Formula & Symmetry & Case & Method & Atomic volume [Å3/atom] \\
\hline
WRh2Al & P4/mmm & +2% biaxial strain in the (100) plane & PET-OMat-S (machine-learned potential) & 14.6 \\
Hf4MoC2N3 & I4mm & - & PBEsol & 11.3 \\
Fe3PtPdNi7 & Pmmm & - & r2SCAN & 11.8 \\
cubic LaMn7O12 & - & at 6 GPa & PET-OMat-S (machine-learned potential) & 10.5 \\
Rb2TlBr3 & Immm & - & PET-OMat-S (machine-learned potential) & 41.6 \\
Hf2Pb2C & R-3m & - & HSE06 & 21.6 \\
TiInCl6 & R-3 & - & r2SCAN & 23.8 \\
LaAuS2 & Pnnm & - & vdW-DF & 27.2 \\